Calculated properties

With HSE06@PBE, we obtain for the (11-20) surface of Sn2PbSeTe2 [#156] (4.4 Å thick) a theoretical band gap of 1.4 eV.
Calculations on the (111) surface of Fe-Ir compound FeIr3 [#221] (8.7 Å thick) with DFT (PBEsol) (remark: doubtful) yield a theoretical band gap of 0.0 eV.
With DFT (PBEsol), we obtain for Sr2AuC [Cmcm] a theoretical band gap of 0.0 eV.
Calculations on a two-dimensional structure of Bi4SeTe5 [#6] (1-layer-thick film) with PBE+D3(BJ) yield a theoretical band gap of 1.0 eV.